Computed values

SnSi3 (P3m1), +1.5% biaxial strain in the (0001) plane
functional: r2SCAN meta-GGA
ε$_⊥$ (normal to the (0001) plane): -0.440 %

Cd$_4$S$_6$SeZn$_3$ (R3m, #160), -1% isotropic strain within the (0001) plane
functional: HSE06 hybrid DFT
ε$_⊥$ (normal to the (0001) plane): 0.719 %

TiAg3 (P63/mmc), +1% biaxial strain in the (0001) plane
functional: DFT (PBEsol)
ε$_⊥$ (normal to the (0001) plane): -0.741 %

GeHf$_2$N (P6$_3$/mmc, #194), -2.4% isotropic strain within the (0001) plane
functional: r2SCAN meta-GGA
ε$_⊥$ (normal to the (0001) plane): 2.676 %

S$_3$Sn$_2$Te (P$\bar{3}$m1, #164), +1% isotropic strain within the (0001) plane
functional: r2SCAN+D3(BJ)
ε$_⊥$ (normal to the (0001) plane): -0.956 %

HfPt$_4$Se$_9$Te (P3m1, #156), +1.6% isotropic strain within the (0001) plane
functional: r2SCAN+D3(BJ)
ε$_⊥$ (normal to the (0001) plane): -2.640 %

LiNaS$_4$Ta$_2$ (P$\bar{3}$m1, #164), -1.5% isotropic strain within the (0001) plane
functional: HSE06 hybrid DFT
ε$_⊥$ (normal to the (0001) plane): 0.818 %

1T-HfS$_2$, +1% isotropic strain within the (0001) plane
functional: r2SCAN+D3(BJ)
ε$_⊥$ (normal to the (0001) plane): -0.436 %

LaAuGa2 (R-3m), +1.5% biaxial strain in the (0001) plane
functional: r2SCAN meta-GGA
ε$_⊥$ (normal to the (0001) plane): -1.517 %

Mg$_5$S$_2$Te$_4$Zn (P3m1, #156), -1.2% isotropic strain within the (0001) plane
functional: HSE06 hybrid DFT
ε$_⊥$ (normal to the (0001) plane): 0.841 %

Ga$_2$PSb (R3m, #160), +2.4% isotropic strain within the (0001) plane
functional: r2SCAN meta-GGA
ε$_⊥$ (normal to the (0001) plane): -1.011 %

Al$_2$GaPSb$_2$ (P3m1, #156), +1.2% isotropic strain within the (0001) plane
functional: r2SCAN meta-GGA
ε$_⊥$ (normal to the (0001) plane): -0.573 %

LaNiAl4Ge2 (R-3m), +2% biaxial strain in the (0001) plane
functional: r2SCAN meta-GGA
ε$_⊥$ (normal to the (0001) plane): -1.033 %

Hf$_3$S$_3$Se$_2$Te (P3m1, #156), +2.25% isotropic strain within the (0001) plane
functional: r2SCAN+D3(BJ)
ε$_⊥$ (normal to the (0001) plane): -1.093 %

Al$_3$InP$_2$Sb$_2$ (R3m, #160), +0.5% isotropic strain within the (0001) plane
functional: HSE06 hybrid DFT
ε$_⊥$ (normal to the (0001) plane): -0.258 %

CsF$_6$GeLi (P312, #149), -3% isotropic strain within the (0001) plane
functional: HSE06 hybrid DFT
ε$_⊥$ (normal to the (0001) plane): 1.845 %

NiCN2 (R-3m), -4.5% biaxial strain in the (0001) plane
functional: HSE06 hybrid DFT
ε$_⊥$ (normal to the (0001) plane): 1.962 %

AsCdGaS (R3m, #160), -2% isotropic strain within the (0001) plane
functional: r2SCAN meta-GGA
ε$_⊥$ (normal to the (0001) plane): 1.191 %

AlGaP$_2$ (R3m, #160), -0.75% isotropic strain within the (0001) plane
functional: r2SCAN meta-GGA
ε$_⊥$ (normal to the (0001) plane): 0.349 %

In6NP4As (R3), -1% biaxial strain in the (0001) plane
functional: r2SCAN meta-GGA
ε$_⊥$ (normal to the (0001) plane): 0.559 %

CaO (P6$_3$/mmc, #194), +1.5% isotropic strain within the (0001) plane
functional: r2SCAN meta-GGA
ε$_⊥$ (normal to the (0001) plane): -0.267 %

As$_2$Sn$_2$Te$_5$ (P$\bar{3}$m1, #164), -2% isotropic strain within the (0001) plane
functional: r2SCAN+rVV10
ε$_⊥$ (normal to the (0001) plane): 2.390 %

Sn2SSeTe2 (P3m1), +2% biaxial strain in the (0001) plane
functional: r2SCAN+D3(BJ)
ε$_⊥$ (normal to the (0001) plane): -2.505 %

BaCa2SeO6 (R-3), -1% biaxial strain in the (0001) plane
functional: r2SCAN meta-GGA
ε$_⊥$ (normal to the (0001) plane): 0.613 %

BiCa (P6$_3$/mmc, #194), +1.6% isotropic strain within the (0001) plane
functional: r2SCAN meta-GGA
ε$_⊥$ (normal to the (0001) plane): -0.404 %

BaCO$_3$ (R3m, #160), +0.5% isotropic strain within the (0001) plane
functional: HSE06 hybrid DFT
ε$_⊥$ (normal to the (0001) plane): -0.709 %

Al$_3$N$_4$Sc (R3m, #160), +1.5% isotropic strain within the (0001) plane
functional: r2SCAN meta-GGA
ε$_⊥$ (normal to the (0001) plane): -0.635 %

Sn2HfSiO6 (R3), -1% biaxial strain in the (0001) plane
functional: r2SCAN+rVV10
ε$_⊥$ (normal to the (0001) plane): 1.095 %

As$_2$BiY$_3$ (P$\bar{3}$m1, #164), -0.8% isotropic strain within the (0001) plane
functional: r2SCAN meta-GGA
ε$_⊥$ (normal to the (0001) plane): 0.634 %

F$_6$InThTl (P$\bar{6}$, #174), +3% isotropic strain within the (0001) plane
functional: r2SCAN meta-GGA
ε$_⊥$ (normal to the (0001) plane): -1.415 %

SSiTe (R$\bar{3}$m, #166), +1.5% isotropic strain within the (0001) plane
functional: r2SCAN+D3(BJ)
ε$_⊥$ (normal to the (0001) plane): -0.582 %

layered hexagonal MgMoN$_2$, +1% isotropic strain within the (0001) plane
functional: DFT (PBEsol)
ε$_⊥$ (normal to the (0001) plane): -0.334 %